DFT results

Calculations on the NiS2 (100) surface [Pnnm] (13.6-Å-thick slab) with HSE06 yield a work function φ of 5.3 eV.
With LDA, we obtain for the (11-20) surface of Ni2AuSn2 [P3m1] (4.3 Å film) a work function φ of 4.6 eV.
With HSE06, we obtain for a (111) surface slab of YbSn3 (thickness ≈ 11 Å) a work function φ of 3.8 eV.
With HSE06, we obtain for the PtPd8 (001) surface [I4/mmm] (3.9-Å-thick slab) a work function φ of 5.1 eV.
With LDA, we obtain for the Ca4SnP (101) surface [P4/mmm] (4.1-Å-thick slab) a work function φ of 2.0 eV.
With PBEsol, we obtain for the NiCu3Al6 (11-20) surface [P3m1] (4.1-Å-thick slab) a work function φ of 4.6 eV.
Calculations on the SrAu2Ga (10-10) surface [P6_3/mmc] (11.7-Å-thick slab) with HSE06 yield a work function φ of 3.3 eV.
Calculations on the (010) surface of ScNb2B4 [Immm] (8.4 Å film) with optB88-vdW yield a work function φ of 4.4 eV.
Calculations on the LaIrGa3 (100) surface [I4mm] (4.3-Å-thick slab) with r2SCAN yield a work function φ of 3.7 eV.
With WC, we obtain for the Ba3Pd2Ga2 (100) surface [Immm] (10.9-Å-thick slab) a work function φ of 1.8 eV.
With optB88-vdW, we obtain for a (100) surface slab of AuGeTe4 (film thickness ~10 Å, plane indexed on the ordered lattice, Se replacing the outermost Te atoms) a work function φ of 5.6 eV.
With TM, we obtain for a (11-20) film of Cs3K2AuAs2 (about 9 Å thick (on the ordered crystal's own axes), with In for the outermost Au) a work function φ of 2.5 eV.
With revTPSS, we obtain for the K2Pd3Te4 (110) surface [Fmmm] (11.4-Å-thick slab) (remark: doubtful) a work function φ of 4.2 eV.
Calculations on the (010) surface of V9W [P21/m] (6.3 Å film) with SOGGA yield a work function φ of 4.9 eV.
With r2SCAN, we obtain for the CrBr2 (001) surface [P4_2/mnm] (5.6-Å-thick slab) a work function φ of 5.7 eV.
Calculations on a (010) surface slab of ScHfAu4 (thickness ≈ 9 Å, indexed as {100} in the underlying tetragonal cell, Hg substituted for the outermost Au) with WC yield a work function φ of 2.8 eV.
With r2SCAN, we obtain for a chlorine-for-sulfur substitution (site 1 of 3) in a sheet of Zr2S3Se (1/18 substitution) (remark: doubtful) a work function φ of 5.1 eV.
With PBEsol, we obtain for the CaMgAl (10-10) surface [P-62m] (6.8-Å-thick slab) a work function φ of 3.0 eV.
Calculations on the Ti2Au3 (100) surface [P4/nmm] (11.8-Å-thick slab) with r2SCAN (remark: doubtful) yield a work function φ of 4.1 eV.
Calculations on the YRhAl4Ge2 (11-20) surface [R-3m] (10.2-Å-thick slab) with optB88-vdW yield a work function φ of 4.4 eV.
With HSE12, we obtain for the Mg4Ga2N (110) surface [I4_1/amd] (4.5-Å-thick slab) (remark: doubtful) a work function φ of 3.8 eV.
Calculations on the La6GeTe3S2 (010) surface [C2/m] (6.4-Å-thick slab) with r²SCAN+D3(BJ)-ATM+SOC yield a work function φ of 2.4 eV.
With GAM, we obtain for a (100) surface slab of BaPt2Zn4 (thickness: approx. 8 Å, indexing: ordered cell) a work function φ of 3.8 eV.
Calculations on the IrO2 (101) surface [P4_2/mnm] (7.7-Å-thick slab) with PBEsol yield a work function φ of 5.2 eV.
With HISS, we obtain for the Pt5Zn4Ga (101) surface [P4/mmm] (11.2-Å-thick slab) a work function φ of 4.8 eV.
Calculations on the Ca3AgGa3Sn2 (10-10) surface [P-62m] (18.8-Å-thick slab) with r2SCAN yield a work function φ of 3.2 eV.
Calculations on the HfNb6Mo2 (100) surface [C2/m] (9.8-Å-thick slab) with HISS yield a work function φ of 3.8 eV.
With r²SCAN+rVV10, we obtain for the Pd2AsSe (001) surface [P2_1/c] (8.5-Å-thick slab) a work function φ of 5.1 eV.
Calculations on the Pt4Cu3 (100) surface [I4/mmm] (4.1-Å-thick slab) with HISS yield a work function φ of 4.9 eV.
Calculations on the (010) surface of MgIn3Sn2 [Cmmm] (7.1 Å film) with r2SCAN yield a work function φ of 4.1 eV.
Calculations on the WTiO4 (100) surface [P2_12_12] (11.6-Å-thick slab) with SOGGA yield a work function φ of 5.1 eV.
Calculations on the La3Ir (100) surface [Pnma] (7.3-Å-thick slab) with r²SCAN+D3(BJ) yield a work function φ of 2.8 eV.